Computed values

When K_Ba in CeMg2Si2-type BaPd₂As₂ (with 25% potassium) is calculated with LAK, the density of states within about 0.4 eV of the Fermi level is 0.444 states/eV per atom. When neutral Vac_Nb in NbVC₂ in R3̄m, #166 (calculated in a cell of 28 atoms) is calculated with r2SCAN meta-GGA, the density of states within about 0.4 eV of the Fermi level is 0.368 states/eV per atom. We ran DFT-LDA on SrSbP in P4/nmm, #129 (remark: doubtful) and found that its density of states within about 0.4 eV of the Fermi level is 0.237 states/eV per atom. We ran DFT (PBE) on ordered Hf₀.₇₅Zr₀.₂₅ in Imm2, #44 and found that its density of states within about 0.4 eV of the Fermi level is 0.960 states/eV per atom, its Drude plasma energy (mean over directions) is 3.910 eV, its resistivity times mean free path, ρλ (mean over directions) is 14.71 10⁻¹⁶ Ω m² and its energy of mixing from Hf and Zr in the P63/mmc structure is 1.293 meV/atom. We ran r2SCAN meta-GGA on neutral Oᵢ in fcc Au (calculated in a cell of 27 atoms) (remark: doubtful) and found that its density of states within about 0.4 eV of the Fermi level is 0.222 states/eV per atom. When a neutral Nb-on-Ti antisite (site 1 of 2) in Ti2NbTa2C5 in Cm (30-atom cell) is calculated with DFT (PBE), the density of states within about 0.4 eV of the Fermi level is 0.316 states/eV per atom. When LaZn₃Pb₂ in P6/mmm, #191 is calculated with WC (remark: doubtful), the density of states within about 0.4 eV of the Fermi level is 0.542 states/eV per atom. We ran TPSS on W₃Pd₂GeSi₃ in Fmm2, #42 and found that its density of states within about 0.4 eV of the Fermi level is 0.696 states/eV per atom.